{"compound": "a-InGaO (In:Ga = 1:5)", "system": "O atom (of a hydroxyl; neighbours Ga at 1.89 Å (which has 4 O), Ga at 2.03 Å (6 O); H at 0.974 Å; 0.97 Å from the defect) at interstitial H (charge +1; as a hydroxyl; nearest metals Ga at 2.3 Å, Ga at 2.5 Å, Ga at 2.5 Å, Ga at 2.7 Å and Ga at 3.2 Å)", "method": "LAK on r²SCAN geometries", "remark": "such values missed their lab check; a learned potential made the glass; the sign means little, as η is near 1", "oxygen-17 quadrupolar coupling C_Q [MHz]": 6.89, "EFG asymmetry parameter η": 0.91}
{"compound": "a-InGaO (In:Ga = 1:2)", "system": "O atom (bonded to 3 Ga; 3.10 Å from the defect) at interstitial H (charge -1; as H on metal; nearest metals In at 1.8 Å, Ga at 2.3 Å, Ga at 2.5 Å, In at 3.0 Å and In at 3.1 Å)", "method": "LAK on r²SCAN geometries", "remark": "such values missed their lab check; a learned potential made the glass; usually not the lowest form at this charge", "oxygen-17 quadrupolar coupling C_Q [MHz]": 4.08}
{"compound": "a-GaZnO (Ga:Zn = 5:1)", "system": "O atom (bonded to 3 Ga; 3.90 Å from the defect) at an O vacancy holding two H (charge +2; as one H on metal and a hydroxyl; the missing O was bonded to 2 Ga and 1 Zn; nearest metals Ga at 1.8 Å, Ga at 2.1 Å, Zn at 2.5 Å, Ga at 2.9 Å and Ga at 3.1 Å)", "method": "r2SCAN", "remark": "such values missed their lab check; a learned potential made the glass", "oxygen-17 quadrupolar coupling C_Q [MHz]": 5.81, "EFG asymmetry parameter η": 0.10}
{"compound": "In-Ga-Zn oxide (amorphous, 2:1:3 metal atomic ratio)", "system": "O atom (bonded to 2 In and 1 Ga; to 2 In, 1 Ga and 1 Zn without the defect; 2.84 Å from the defect) at an O vacancy (charge +2; the missing O was bonded to 2 In and 2 Zn; nearest metals In at 2.4 Å, In at 2.4 Å, Zn at 2.6 Å, Zn at 3.4 Å and Zn at 3.5 Å)", "method": "r2SCAN", "remark": "such values missed their lab check; a learned potential made the glass", "oxygen-17 quadrupolar coupling C_Q [MHz]": 4.25, "EFG asymmetry parameter η": 0.55}
{"compound": "a-InZnO (In:Zn = 5:1)", "system": "O atom (bonded to 4 In; 3.20 Å from the defect) at interstitial H (charge -1; as H on metal; nearest metals In at 1.8 Å, In at 1.9 Å, Zn at 2.2 Å, Zn at 3.5 Å and In at 3.5 Å)", "method": "HSE06 on r²SCAN geometries", "remark": "such values missed their lab check; a learned potential made the glass; usually not the lowest form at this charge", "oxygen-17 quadrupolar coupling C_Q [MHz]": 1.44}
{"compound": "In-Ga-Zn oxide (amorphous, 2:1:2 metal atomic ratio)", "system": "O atom (bonded to 1 In and 2 Ga; 2.69 Å from the defect) at interstitial H (charge +1; as a hydroxyl; nearest metals Zn at 2.4 Å, Zn at 2.4 Å, In at 2.5 Å, In at 2.6 Å and Ga at 2.7 Å)", "method": "HSE06 on r²SCAN geometries", "remark": "such values missed their lab check; a learned potential made the glass", "oxygen-17 quadrupolar coupling C_Q [MHz]": 4.97}
{"compound": "a-InGaO (In:Ga = 1:1)", "system": "O atom (bonded to 2 In and 1 Ga; to 2 In and 2 Ga without the defect; 2.75 Å from the defect) at an O vacancy holding one H (charge +1; as H on metal; the missing O was bonded to 3 In and 1 Ga; nearest metals In at 2.0 Å, In at 2.1 Å, Ga at 2.4 Å, In at 2.6 Å and In at 3.8 Å)", "method": "r2SCAN", "remark": "such values missed their lab check; a learned potential made the glass", "oxygen-17 quadrupolar coupling C_Q [MHz]": 5.65, "EFG asymmetry parameter η": 0.65}
{"compound": "In-Ga-Zn oxide (amorphous, 1:4:1 metal atomic ratio)", "system": "O atom (bonded to 2 Ga and 1 Zn; 3.44 Å from the defect) at interstitial H (charge -1; as a hydroxyl; nearest metals Ga at 2.4 Å, Zn at 2.4 Å, Ga at 2.5 Å, Ga at 2.5 Å and In at 2.8 Å)", "method": "HSE06 on r²SCAN geometries", "remark": "such values missed their lab check; a learned potential made the glass; metals trap two of the electrons, and in HSE06 such forms are almost never as stable as charge +1", "oxygen-17 quadrupolar coupling C_Q [MHz]": 5.37}
{"compound": "amorphous In-Ga-Zn oxide (In:Ga:Zn = 1:2:1)", "system": "O atom (bonded to 1 In, 2 Ga and 1 Zn; to 2 Ga and 1 Zn without the defect; 3.82 Å from the defect) at interstitial H (charge -1; as a hydroxyl; nearest metals In at 2.6 Å, In at 2.6 Å, Ga at 2.7 Å, Ga at 2.8 Å and Ga at 3.0 Å)", "method": "LAK on r²SCAN geometries", "remark": "such values missed their lab check; a learned potential made the glass; metals trap two of the electrons, and in HSE06 such forms are almost never as stable as charge +1; includes a lasting rearrangement of the glass", "oxygen-17 quadrupolar coupling C_Q [MHz]": 2.82}
{"compound": "In-Ga-Zn oxide (amorphous, 4:1:1 metal atomic ratio)", "system": "O atom (bonded to 2 Ga and 1 Zn at 1.85 to 1.86 Å), defect-free, melt-quenched sample 7", "method": "HSE06 on r²SCAN geometries", "remark": "such values missed their lab check; a learned potential made the glass", "oxygen-17 quadrupolar coupling C_Q [MHz]": 5.11}
{"compound": "In-Ga-Zn oxide (amorphous, 1:3:6 metal atomic ratio)", "system": "O atom (bonded to 1 In and 3 Zn; 3.58 Å from the defect) at an O vacancy holding one H (charge +1; as H on metal; the missing O was bonded to 1 Ga and 3 Zn; nearest metals Ga at 1.7 Å, Zn at 2.0 Å, Zn at 2.1 Å, Zn at 2.6 Å and Zn at 3.4 Å)", "method": "r2SCAN", "remark": "such values missed their lab check; a learned potential made the glass", "oxygen-17 quadrupolar coupling C_Q [MHz]": -2.73, "EFG asymmetry parameter η": 0.30}
{"compound": "amorphous InGaZnO4 generated with a cooling rate of 270 K/ps", "system": "O atom (bonded to 2 In and 1 Zn; to 2 In and 1 Ga without the defect; 2.59 Å from the defect) at an O vacancy with one H 4.0 Å away (charge -1; as H on metal; the missing O was bonded to 2 In and 1 Ga; the metals nearest to the vacant site are Zn at 1.7 Å, In at 2.0 Å, In at 2.5 Å, Zn at 3.0 Å and Ga at 3.5 Å)", "method": "r2SCAN", "remark": "such values missed their lab check; a learned potential made the glass; it may ionize in a larger cell; metals trap two of the electrons, and in HSE06 such forms are almost never as stable as charge +1; the sign means little, as η is near 1", "oxygen-17 quadrupolar coupling C_Q [MHz]": -2.26, "EFG asymmetry parameter η": 0.93}
{"compound": "amorphous In2O3", "system": "O atom (neighbours In at 2.07 Å (which has 4 O), In at 2.14 Å (5 O), In at 2.19 Å (6 O), In at 2.25 Å (5 O); 2.76 Å from the defect) at interstitial H (charge -1; as H on metal; nearest metals In at 1.9 Å, In at 2.8 Å, In at 2.8 Å, In at 3.1 Å and In at 3.5 Å)", "method": "HSE06 on r²SCAN geometries", "remark": "such values missed their lab check; a learned potential made the glass; usually not the lowest form at this charge", "oxygen-17 quadrupolar coupling C_Q [MHz]": -2.80, "EFG asymmetry parameter η": 0.73}
{"compound": "a-InZnO (In:Zn = 2:1)", "system": "O atom (bonded to 2 In and 2 Zn; 3.13 Å from the defect) at an O vacancy holding one H (charge +1; as H on metal; the missing O was bonded to 4 In; nearest metals In at 2.1 Å, In at 2.2 Å, In at 2.4 Å, In at 2.8 Å and Zn at 3.7 Å)", "method": "HSE06 on r²SCAN geometries", "remark": "such values missed their lab check; a learned potential made the glass; the structure isn't a minimum in HSE06; the sign means little, as η is near 1", "oxygen-17 quadrupolar coupling C_Q [MHz]": 1.90}
{"compound": "In-Ga-Zn oxide (amorphous, 3:2:1 metal atomic ratio)", "system": "O atom (bonded to 1 In and 2 Ga; 3.73 Å from the defect) at an O vacancy (charge +2; the missing O was bonded to 1 In and 2 Ga; nearest metals In at 2.2 Å, Ga at 2.4 Å, Ga at 3.2 Å, In at 3.7 Å and Ga at 3.8 Å)", "method": "HSE06 on r²SCAN geometries", "remark": "such values missed their lab check; a learned potential made the glass", "oxygen-17 quadrupolar coupling C_Q [MHz]": 6.02}
{"compound": "In-Ga-Zn oxide (amorphous, 1:1:2 metal atomic ratio)", "system": "O atom (bonded to 3 In; to 2 In and 1 Zn without the defect; 3.77 Å from the defect) at an O vacancy (charge +2; the missing O was bonded to 1 Ga and 2 Zn; nearest metals Zn at 2.4 Å, Zn at 2.5 Å, Ga at 3.0 Å, Zn at 3.1 Å and Ga at 3.3 Å)", "method": "LAK on r²SCAN geometries", "remark": "such values missed their lab check; a learned potential made the glass", "oxygen-17 quadrupolar coupling C_Q [MHz]": 4.02}
{"compound": "amorphous In-Ga oxide (In:Ga = 3:1)", "system": "O atom (bonded to 4 In; 2.58 Å from the defect) at an O vacancy holding one H (charge +1; as H on metal; the missing O was bonded to 3 In and 1 Ga; nearest metals In at 2.0 Å, In at 2.1 Å, Ga at 2.1 Å, In at 2.7 Å and Ga at 3.7 Å)", "method": "LAK on r²SCAN geometries", "remark": "such values missed their lab check; a learned potential made the glass", "oxygen-17 quadrupolar coupling C_Q [MHz]": 2.11}
{"compound": "In-Ga-Zn oxide (amorphous, 2:3:1 metal atomic ratio)", "system": "O atom (bonded to 1 Ga and 2 Zn; 2.84 Å from the defect) at an O vacancy holding two H (charge 0; as two H on metals; the missing O was bonded to 1 In and 2 Ga; nearest metals In at 1.9 Å, Ga at 2.0 Å, Ga at 2.5 Å, Ga at 3.2 Å and Ga at 3.6 Å)", "method": "HSE06 on r²SCAN geometries", "remark": "such values missed their lab check; a learned potential made the glass; includes a lasting rearrangement of the glass", "oxygen-17 quadrupolar coupling C_Q [MHz]": 3.78}
{"compound": "amorphous In-Ga-Zn oxide (In:Ga:Zn = 3:1:1)", "system": "O atom (bonded to 2 In, 1 Ga and 1 Zn; 3.65 Å from the defect) at an O vacancy holding two H (charge +2; as one H on metal and a hydroxyl; the missing O was bonded to 3 In and 1 Zn; nearest metals In at 2.1 Å, In at 2.2 Å, Zn at 2.7 Å, In at 2.7 Å and Zn at 2.9 Å)", "method": "LAK on r²SCAN geometries", "remark": "such values missed their lab check; a learned potential made the glass", "oxygen-17 quadrupolar coupling C_Q [MHz]": 3.88}
{"compound": "amorphous Ga-Zn oxide (Ga:Zn = 2:1)", "system": "O atom (neighbours Ga at 1.83 Å (which has 4 O), Ga at 1.90 Å (3 O), Zn at 2.09 Å (4 O); 2.79 Å from the defect) at interstitial H (charge -1; as H on metal; nearest metals Ga at 1.6 Å, Ga at 2.7 Å, Zn at 3.0 Å, Zn at 3.0 Å and Ga at 3.1 Å)", "method": "LAK on r²SCAN geometries", "remark": "such values missed their lab check; a learned potential made the glass; usually not the lowest form at this charge", "oxygen-17 quadrupolar coupling C_Q [MHz]": 5.01, "EFG asymmetry parameter η": 0.75}
{"compound": "a-InZnO (In:Zn = 1:2)", "system": "O atom (bonded to 1 In and 4 Zn; 3.00 Å from the defect) at interstitial H (charge -1; as H on metal; nearest metals Zn at 1.9 Å, In at 1.9 Å, Zn at 1.9 Å, Zn at 3.2 Å and Zn at 3.2 Å)", "method": "HSE06 on r²SCAN geometries", "remark": "such values missed their lab check; a learned potential made the glass; usually not the lowest form at this charge; includes a lasting rearrangement of the glass", "oxygen-17 quadrupolar coupling C_Q [MHz]": -1.73}
{"compound": "a-InZnO (In:Zn = 1:5)", "system": "O atom (bonded to 1 In and 3 Zn; 3.09 Å from the defect) at interstitial H (charge -1; as a hydroxyl; nearest metals Zn at 2.5 Å, Zn at 2.5 Å, Zn at 2.5 Å, Zn at 2.6 Å and Zn at 3.1 Å)", "method": "LAK on r²SCAN geometries", "remark": "such values missed their lab check; a learned potential made the glass; it may ionize in a larger cell; metals trap two of the electrons, and in HSE06 such forms are almost never as stable as charge +1", "oxygen-17 quadrupolar coupling C_Q [MHz]": 4.82}
{"compound": "a-InGaO (In:Ga = 2:1)", "system": "O atom (bonded to 1 In and 2 Ga; 2.41 Å from the defect) at an O vacancy holding one H (charge -1; as H on metal; the missing O was bonded to 1 In and 2 Ga; nearest metals In at 1.5 Å, Ga at 2.1 Å, Ga at 2.1 Å, In at 3.2 Å and Ga at 3.4 Å)", "method": "r2SCAN", "remark": "such values missed their lab check; a learned potential made the glass; the structure isn't a minimum in HSE06; it may ionize in a larger cell; metals trap two of the electrons, and in HSE06 such forms are almost never as stable as charge +1", "oxygen-17 quadrupolar coupling C_Q [MHz]": 5.72, "EFG asymmetry parameter η": 0.63}
{"compound": "amorphous In-Ga-Zn oxide (In:Ga:Zn = 2:1:1)", "system": "O atom (bonded to 1 In, 1 Ga and 2 Zn at 1.90 to 2.29 Å), defect-free, quenched sample 8", "method": "r2SCAN", "remark": "such values missed their lab check; a learned potential made the glass", "oxygen-17 quadrupolar coupling C_Q [MHz]": 3.82, "EFG asymmetry parameter η": 0.85}